First-principles data

At the r2SCAN with semicore states level, an O atom (bonded to 3 Ga at 1.84 to 1.91 Å) in amorphous InGaO_x (In/Ga = 1/2) (non-defective cell, melt-quench realization 8) (remark: such values missed their lab check; a learned potential made the glass) shows a quadrupole coupling C_Q of ¹⁷O of 5.85 MHz.
At the r²SCAN level, an O atom (bonded to 2 In, 1 Ga and 1 Zn; 2.79 Å from the defect) at interstitial H (charge +1; as a hydroxyl; nearest metals Ga at 2.3 Å, Ga at 2.6 Å, In at 2.6 Å, In at 3.0 Å and Ga at 3.0 Å) in a-In–Ga–Zn–O with cation ratio In:Ga:Zn = 2:3:1 (remark: such values missed their lab check; a learned potential made the glass) shows a quadrupole coupling C_Q of ¹⁷O of 1.64 MHz and a field-gradient asymmetry η of 0.85.
At the LAK on r2SCAN geometries level, an O atom (bonded to 2 Ga and 1 Zn at 1.82 to 2.12 Å) in amorphous GaZnO_x (Ga/Zn = 2/1) (non-defective cell, melt-quench realization 5) (remark: such values missed their lab check; a learned potential made the glass; the sign means little, as η is near 1) shows a quadrupole coupling C_Q of ¹⁷O of 4.38 MHz.
At the LAK on r2SCAN geometries level, an O atom (bonded to 1 In and 2 Ga; 2.79 Å from the defect) at interstitial H (charge -1; as H on metal; nearest metals In at 1.8 Å, In at 2.0 Å, Ga at 2.4 Å, Ga at 3.3 Å and Ga at 3.6 Å) in amorphous In-Ga oxide (In:Ga = 2:1) (remark: such values missed their lab check; a learned potential made the glass; usually not the lowest form at this charge; the sign means little, as η is near 1) shows a quadrupole coupling C_Q of ¹⁷O of -3.48 MHz.
According to LAK on r2SCAN geometries, an O atom (bonded to 1 In, 1 Ga and 1 Zn at 1.88 to 2.10 Å) in a-In–Ga–Zn–O with cation ratio In:Ga:Zn = 3:1:1 (non-defective cell, melt-quench realization 8) (remark: such values missed their lab check; a learned potential made the glass) has a quadrupole coupling C_Q of ¹⁷O of 3.08 MHz.
At the LAK on r2SCAN geometries level, an O atom (of a hydroxyl; neighbours Zn at 1.91 Å (which has 4 O), In at 2.30 Å (6 O); H at 0.976 Å; 0.98 Å from the defect) at interstitial H (charge +1; as a hydroxyl; nearest metals Zn at 2.4 Å, In at 2.6 Å, In at 2.8 Å, In at 2.9 Å and In at 3.0 Å) in amorphous In-Zn oxide (In:Zn = 2:1) (remark: such values missed their lab check; a learned potential made the glass; the structure isn't a minimum in HSE06; the sign means little, as η is near 1) shows a quadrupole coupling C_Q of ¹⁷O of 5.74 MHz and a field-gradient asymmetry η of 0.92.
At the r2SCAN with semicore states level, an O atom (bonded to 2 In and 1 Ga at 1.79 to 2.25 Å) in amorphous In-Ga-Zn oxide (In:Ga:Zn = 1:2:1) (defect-free, quenched sample 5) (remark: such values missed their lab check; a learned potential made the glass) shows a quadrupole coupling C_Q of ¹⁷O of 4.74 MHz.
At the LAK on r2SCAN geometries level, an O atom (of a hydroxyl; neighbours Zn at 1.94 Å (which has 4 O), In at 2.02 Å (4 O); H at 1.025 Å; 1.02 Å from the defect) at an O vacancy holding two H (charge +2; as one H on metal and a hydroxyl; the missing O was bonded to 2 In and 2 Zn; nearest metals Zn at 1.9 Å, Zn at 1.9 Å, In at 2.6 Å, In at 2.9 Å and Zn at 3.3 Å) in amorphous In-Zn oxide (In:Zn = 1:5) (remark: such values missed their lab check; a learned potential made the glass) shows a quadrupole coupling C_Q of ¹⁷O of 6.80 MHz and a field-gradient asymmetry η of 0.26.
At the LAK on r2SCAN geometries level, an O atom (bonded to 4 In at 2.11 to 2.16 Å) in In<sub>2</sub>O<sub>3</sub> in the amorphous state (non-defective cell, melt-quench realization 6) (remark: such values missed their lab check; a learned potential made the glass) shows a quadrupole coupling C_Q of ¹⁷O of 3.15 MHz.
At the r2SCAN with semicore states level, an O atom (bonded to 1 Ga and 3 Zn at 1.93 to 2.16 Å) in amorphous GaZnO_x (Ga/Zn = 1/1) (non-defective cell, melt-quench realization 8) (remark: such values missed their lab check; a learned potential made the glass) shows a quadrupole coupling C_Q of ¹⁷O of 4.40 MHz.
At the HSE06 on r2SCAN geometries level, an O atom (bonded to 5 Zn; 3.65 Å from the defect) at interstitial H (charge +1; as a hydroxyl; nearest metals Ga at 2.5 Å, Zn at 2.6 Å, Zn at 2.9 Å, Zn at 2.9 Å and Zn at 3.0 Å) in amorphous Ga-Zn oxide (Ga:Zn = 1:5) (remark: such values missed their lab check; a learned potential made the glass) shows a quadrupole coupling C_Q of ¹⁷O of 2.39 MHz.
At the HSE06 on r2SCAN geometries level, an O atom (bonded to 1 In and 2 Ga; 2.89 Å from the defect) at interstitial H (charge -1; as H on metal; nearest metals In at 1.9 Å, In at 2.1 Å, Ga at 2.8 Å, In at 3.0 Å and Ga at 3.0 Å) in amorphous In-Ga-Zn oxide (In:Ga:Zn = 1:4:1) (remark: such values missed their lab check; a learned potential made the glass; usually not the lowest form at this charge) shows a quadrupole coupling C_Q of ¹⁷O of 5.29 MHz.
According to LAK on r2SCAN geometries, an O atom (bonded to 3 Ga; 3.64 Å from the defect) at interstitial H (charge -1; as a hydroxyl; nearest metals Ga at 2.3 Å, Ga at 2.5 Å, Ga at 2.7 Å, Ga at 2.8 Å and Ga at 3.0 Å) in Ga<sub>2</sub>O<sub>3</sub> in the amorphous state (remark: such values missed their lab check; a learned potential made the glass; metals trap two of the electrons; includes a lasting rearrangement of the glass) has a quadrupole coupling C_Q of ¹⁷O of 5.72 MHz.
At the LAK on r2SCAN geometries level, an O atom (bonded to 1 In and 3 Zn; 3.71 Å from the defect) at an O vacancy with one H 2.1 Å away (charge -1; as H on metal; the missing O was bonded to 2 In and 2 Zn; the metals nearest to the vacant site are Zn at 1.7 Å, In at 2.0 Å, Zn at 2.3 Å, In at 2.6 Å and Zn at 2.6 Å) in amorphous InZnO_x (In/Zn = 1/3) (remark: such values missed their lab check; a learned potential made the glass; it may ionize in a larger cell; metals trap two of the electrons, and in HSE06 such forms are almost never as stable as charge +1) shows a quadrupole coupling C_Q of ¹⁷O of -2.86 MHz.
According to r²SCAN, an O atom (bonded to 2 In and 1 Ga; 2.46 Å from the defect) at an O vacancy holding one H (charge -1; as H on metal; the missing O was bonded to 3 In; nearest metals In at 1.9 Å, In at 2.0 Å, In at 2.4 Å, In at 3.0 Å and Ga at 3.5 Å) in a-In–Ga–Zn–O with cation ratio In:Ga:Zn = 3:2:1 (remark: such values missed their lab check; a learned potential made the glass; metals trap two of the electrons, and in HSE06 such forms are almost never as stable as charge +1) has a quadrupole coupling C_Q of ¹⁷O of 5.95 MHz and a field-gradient asymmetry η of 0.06.
At the HSE06 on r2SCAN geometries level, an O atom (bonded to 2 In and 2 Zn; 3.24 Å from the defect) at an O vacancy (charge 0; the missing O was bonded to 2 In and 2 Zn; nearest metals In at 1.4 Å, Zn at 1.7 Å, In at 2.6 Å, Zn at 2.7 Å and Zn at 3.0 Å) in amorphous InZnO_x (In/Zn = 1/1) (remark: such values missed their lab check; a learned potential made the glass; it may ionize in a larger cell) shows a quadrupole coupling C_Q of ¹⁷O of 2.71 MHz.
According to LAK on r2SCAN geometries, an O atom (bonded to 1 In, 1 Ga and 1 Zn at 1.82 to 2.06 Å) (the 3rd highest in coupling of 3 such) in amorphous In-Ga-Zn oxide (In:Ga:Zn = 1:3:6) (defect-free, quenched sample 7) (remark: such values missed their lab check; a learned potential made the glass) has a quadrupole coupling C_Q of ¹⁷O of 4.58 MHz.
According to r2SCAN with semicore states, an O atom (bonded to 3 Ga at 1.88 to 2.18 Å) in amorphous In-Ga oxide (In:Ga = 1:5) (defect-free, quenched sample 4) (remark: such values missed their lab check; a learned potential made the glass) has a quadrupole coupling C_Q of ¹⁷O of 4.17 MHz.
According to LAK on r2SCAN geometries, an O atom (bonded to 4 In; 3.04 Å from the defect) at an O vacancy (charge 0; the missing O was bonded to 3 In; nearest metals In at 1.8 Å, In at 1.9 Å, In at 2.4 Å, Zn at 3.0 Å and In at 3.8 Å) in amorphous In-Zn oxide (In:Zn = 5:1) (remark: such values missed their lab check; a learned potential made the glass) has a quadrupole coupling C_Q of ¹⁷O of -1.91 MHz.
At the LAK on r2SCAN geometries level, an O atom (bonded to 1 In and 2 Ga; 2.84 Å from the defect) at an O vacancy holding one H (charge -1; as H on metal; the missing O was bonded to 1 In and 2 Ga; nearest metals Ga at 2.0 Å, Ga at 2.2 Å, In at 2.3 Å, In at 2.8 Å and In at 3.5 Å) in amorphous InGaO_x (In/Ga = 1/1) (remark: such values missed their lab check; a learned potential made the glass; metals trap two of the electrons, and in HSE06 such forms are almost never as stable as charge +1; includes a lasting rearrangement of the glass) shows a quadrupole coupling C_Q of ¹⁷O of 4.54 MHz.
According to HSE06 on r2SCAN geometries, an O atom (bonded to 1 In and 3 Zn; 2.63 Å from the defect) at an O vacancy holding one H (charge -1; as H on metal; the missing O was bonded to 1 In and 3 Zn; nearest metals Zn at 1.9 Å, Zn at 2.1 Å, In at 2.3 Å, Zn at 2.4 Å and Zn at 2.8 Å) in amorphous In-Zn oxide (In:Zn = 1:2) (remark: such values missed their lab check; a learned potential made the glass; it may ionize in a larger cell; metals trap two of the electrons, and in HSE06 such forms are almost never as stable as charge +1; the sign means little, as η is near 1) has a quadrupole coupling C_Q of ¹⁷O of -1.82 MHz.
According to HSE06 on r2SCAN geometries, an O atom (bonded to 1 In, 2 Ga and 1 Zn; 3.10 Å from the defect) at an O vacancy with one H 2.1 Å away (charge -1; as H on metal; the missing O was bonded to 2 Ga and 1 Zn; the metals nearest to the vacant site are Ga at 1.6 Å, Zn at 1.9 Å, Ga at 1.9 Å, Ga at 2.7 Å and Zn at 3.4 Å) in a-In–Ga–Zn–O with cation ratio In:Ga:Zn = 2:1:1 (remark: such values missed their lab check; a learned potential made the glass; it may ionize in a larger cell; metals trap two of the electrons, and in HSE06 such forms are almost never as stable as charge +1) has a quadrupole coupling C_Q of ¹⁷O of -1.76 MHz.
At the r²SCAN level, an O atom (bonded to 2 Ga and 1 Zn; 3.14 Å from the defect) at interstitial H (charge +1; as a hydroxyl; nearest metals Ga at 2.5 Å, Ga at 2.6 Å, Ga at 2.6 Å, Ga at 2.7 Å and Ga at 3.3 Å) in amorphous GaZnO_x (Ga/Zn = 5/1) (remark: such values missed their lab check; a learned potential made the glass; includes a lasting rearrangement of the glass) shows a quadrupole coupling C_Q of ¹⁷O of 3.74 MHz and a field-gradient asymmetry η of 0.36.
At the r²SCAN level, an O atom (bonded to 2 In and 1 Ga; to 2 In, 1 Ga and 1 Zn without the defect; 2.73 Å from the defect) at an O vacancy holding two H (charge 0; as two H on metals; the missing O was bonded to 2 In, 1 Ga and 1 Zn; nearest metals In at 2.0 Å, Ga at 2.3 Å, Zn at 2.6 Å, In at 2.6 Å and Zn at 3.5 Å) in low-density a-InGaZnO<sub>4</sub> (ρ = 4.75 g/cm³) (remark: such values missed their lab check; a learned potential made the glass; includes a lasting rearrangement of the glass) shows a quadrupole coupling C_Q of ¹⁷O of 3.11 MHz and a field-gradient asymmetry η of 0.58.